DFT results

Task: estimate the r²SCAN result for the (010) surface of WCrSi4 (C2/m) (9.4 Å film) (remark: doubtful).
Answer: surface energy σ 2.88 J m⁻²